First-principles data

| crystal | space group | functional | result |
|---|---|---|---|
| tetragonal TlS | No. 140 | r2SCAN+rVV10 and r2SCAN | frequency of the strongest IR mode 197 cm-1; intensity of the strongest infrared line 353 km/mol; sum of IR intensities 792 km/mol; largest ω$_{LO}$ among the polar modes 274 cm-1 |
| Sr3Fe2O5 | Immm | r2SCAN+U | strontium phonon band centre 145 cm-1; iron phonon band centre 222 cm-1; oxygen phonon band centre 345 cm-1 |